{"compound": "PdSn", "space_group": "P63/mmc", "method": "HSE", "remark": "without LO-TO splitting", "ω_max(Γ) [1/cm]": 226}